DFT results

## isolated manganese adatom on an unsupported 2H-WSe2 monolayer
r2SCAN+rVV10 results
remark: not checked against measurements
binding energy of the free neutral atom to the sheet (positive if bound): 0.55 eV